Calculated properties

[PBEsol on HSE06 geometries] hexagonal La2O3, substitutional N on the O site next to substitutional Hf on the La site, charge +1, spin 1/2, on the O site with 6 La at a mean 2.73 Å, about C1 symmetry, nucleus: La with 6 O at 2.35 to 2.75 Å and 1 N at 2.82 Å, 2.82 Å from the atom with the most spin (remark: this charge is never the stable one; the isotropic part lacks core polarization): isotropic ¹³⁹La hyperfine coupling a = 1.38 MHz, axial ¹³⁹La hyperfine coupling b (A∥ = a + 2b) = 13.4 MHz